Simulation summary

At the HSE06 level, the complex formed by Ga-site Ti and Ga-site Ca (Ti_Ga–Ca_Ga) in monoclinic Ga2O3 (charge +1, spin 1/2, on the Ga site with 6 O at a mean 2.00 Å and the Ga site with 6 O at a mean 2.00 Å, about C1 symmetry) shows a net spin magnetization summed over all Ca sites of 0.00 electrons, a net spin magnetization summed over all Ga sites of -0.01 electrons, a net spin magnetization summed over all O sites of 1.02 electrons and a net spin magnetization summed over all Ti sites of 0.00 electrons.

According to DD-PBE0 on HSE06 geometries, the complex formed by O-site N and Y-site Ca (N_O–Ca_Y) in cubic O3Y2 (charge +1, spin 1/2, on the Y site with 6 O at a mean 2.28 Å, about C1 symmetry) has a net spin magnetization summed over all Ca sites of 0.02 electrons, a net spin magnetization summed over all N sites of 0.72 electrons, a net spin magnetization summed over all O sites of 0.24 electrons and a net spin magnetization summed over all Y sites of 0.02 electrons.

According to r2SCAN on HSE06 geometries, Ca on Zr's site next to Ti on Zr's site in monoclinic ZrO2 (P21/c) (charge -1, spin 1/2, about C1 symmetry) (remark: this charge is never the stable one) has a net spin magnetization summed over all Ca sites of 0.01 electrons, a net spin magnetization summed over all O sites of 1.04 electrons, a net spin magnetization summed over all Ti sites of -0.02 electrons and a net spin magnetization summed over all Zr sites of -0.03 electrons.